Computed values

1. tetragonal Ga₂BiLaS₆ (#123), keeping the LaYGa₂S₆ lattice: PBE density of states within about 0.2 eV of the Fermi energy 0.263 states/eV per atom
2. hcp cobalt: AM05 density of states within about 0.2 eV of the Fermi energy 0.854 states/eV per atom, spin polarization P close to the Fermi level -62.13 %, largest local magnetic moment (spin contribution) 1.575 μ_B; vs observed: ordered moment 1.72 μB (for Co, 0 K, neutron diffraction)
3. hexagonal WTaSe₄ (#187): r²SCAN density of states within about 0.2 eV of the Fermi energy 0.411 states/eV per atom
4. monoclinic Pd₂GeBi (#8): RPBE density of states within about 0.2 eV of the Fermi energy 0.354 states/eV per atom